Calculated properties

CaCuSb (space group P6_3/mmc), vanadium atom occupying a copper lattice site, in the growth that favours it most
functional: r2SCAN with HSE06 band edges
formation energy (charge +1, Fermi level at VBM): 2.25 eV
formation energy (charge 0, Fermi level at VBM): 1.61 eV
formation energy (charge -1, Fermi level at VBM): 1.65 eV